Simulation summary

At the r²SCAN+rVV10 level, the band of the O-H stretch of hydrogen-bonded OH bonded to Si (one mode per cell) at the reacting site before the step O-Hf(OMe)3* → O-HfH(OMe)2* + H2C=O (earlier: Hf(OMe)4 monomer binds at O-H and loses OMe as MeOH) on α-cristobalite SiO2(101) with 4.9 single silanols per nm² (1.6 nm² cell) (remark: such values missed their lab check in r2SCAN+rVV10) shows a harmonic wavenumber of 3384 cm-1 and a harmonic wavenumber with D in place of H of 2473 cm-1.